Computed values

r²SCAN+rVV10 gives Zr3S (P42/n) a crystal density of 6.63 g cm⁻³, a formation energy with respect to competing phases of 31 meV atom⁻¹, a crystal binding energy relative to isolated atoms of 6.19 eV atom⁻¹ and an electronic density of states at the Fermi level N(EF) of 0.62 per eV per atom.
r²SCAN+rVV10 gives GaSb2Te (P4/mmm) a crystal density of 6.71 g cm⁻³, a formation energy with respect to competing phases of 163 meV atom⁻¹, a crystal binding energy relative to isolated atoms of 2.83 eV atom⁻¹ and an electronic density of states at the Fermi level N(EF) of 0.52 per eV per atom.
r2SCAN gives Sr16Al24SbO48Se3 (F-43m) a crystal density of 3.23 g cm⁻³, a crystal binding energy relative to isolated atoms of 6.04 eV atom⁻¹ and an electronic density of states at the Fermi level N(EF) of 0.166 per eV per atom.
r2SCAN predicts that Zr5TaSi4 (P4/mbm) has a crystal density of 6.85 g cm⁻³, a formation energy with respect to competing phases of 9 meV atom⁻¹, a crystal binding energy relative to isolated atoms of 6.40 eV atom⁻¹ and an electronic density of states at the Fermi level N(EF) of 0.58 per eV per atom.
r2SCAN gives Tb2MgGa2 (P4/mbm) a crystal density of 6.83 g cm⁻³, a formation energy with respect to competing phases of 19 meV atom⁻¹ and an electronic density of states at the Fermi level N(EF) of 0.62 per eV per atom.
r2SCAN gives double perovskite Sr2ErTaO6 a crystal density of 7.40 g cm⁻³ and a formation energy with respect to competing phases of -52 meV atom⁻¹.
r2SCAN predicts that VFeCo4Ga2 (R-3m) has a crystal density of 8.58 g cm⁻³, a formation energy with respect to competing phases of 7 meV atom⁻¹, a crystal binding energy relative to isolated atoms of 4.52 eV atom⁻¹ and an electronic density of states at the Fermi level N(EF) of 0.25 per eV per atom.
r2SCAN predicts that shandite-type Ni3Sn2S2 (R-3m) has a crystal density of 6.95 g cm⁻³, a formation energy with respect to competing phases of 1 meV atom⁻¹, a crystal binding energy relative to isolated atoms of 4.16 eV atom⁻¹ and an electronic density of states at the Fermi level N(EF) of 0.40 per eV per atom. Measurements on it find a density of 6.97 g/cm³ (rhombohedral, calculated from X-ray cell).
r2SCAN gives rhombohedral tetraaluminium tricarbide a crystal density of 2.99 g cm⁻³, a formation energy with respect to competing phases of -224 meV atom⁻¹ and a crystal binding energy relative to isolated atoms of 5.54 eV atom⁻¹. Experiment gives it a density of 2.95 g/cm³ (D71).
r²SCAN+rVV10 predicts that Th2Co2Tl (Cmmm) has a crystal density of 12.26 g cm⁻³, a formation energy with respect to competing phases of -12 meV atom⁻¹, a crystal binding energy relative to isolated atoms of 5.21 eV atom⁻¹ and an electronic density of states at the Fermi level N(EF) of 0.66 per eV per atom.
r2SCAN predicts that Ti4CuN2 (R-3m) has a crystal density of 5.41 g cm⁻³, a formation energy with respect to competing phases of 92 meV atom⁻¹, a crystal binding energy relative to isolated atoms of 5.76 eV atom⁻¹ and an electronic density of states at the Fermi level N(EF) of 0.38 per eV per atom.
r²SCAN+rVV10 gives Zn2SiSe4 (I-4) a crystal density of 4.93 g cm⁻³, a formation energy with respect to competing phases of 13 meV atom⁻¹ and a crystal binding energy relative to isolated atoms of 3.38 eV atom⁻¹.
r2SCAN predicts that La36W5AsO72 (P-1) has a crystal density of 6.51 g cm⁻³, a formation energy with respect to competing phases of 20 meV atom⁻¹ and a crystal binding energy relative to isolated atoms of 6.86 eV atom⁻¹.
r²SCAN+rVV10 gives PaAu2 (P6/mmm) (no spin) a crystal density of 17.12 g cm⁻³, a crystal binding energy relative to isolated atoms of 5.35 eV atom⁻¹ and an electronic density of states at the Fermi level N(EF) of 0.62 per eV per atom.
r2SCAN predicts that Nb3W2Mo4 (P-3m1) has a crystal density of 11.63 g cm⁻³, a formation energy with respect to competing phases of 9 meV atom⁻¹, a crystal binding energy relative to isolated atoms of 6.52 eV atom⁻¹ and an electronic density of states at the Fermi level N(EF) of 0.45 per eV per atom.
r2SCAN predicts that LuPt3B (P4mm) (spin-unpolarized) has a crystal density of 16.53 g cm⁻³, a crystal binding energy relative to isolated atoms of 6.49 eV atom⁻¹ and an electronic density of states at the Fermi level N(EF) of 0.163 per eV per atom.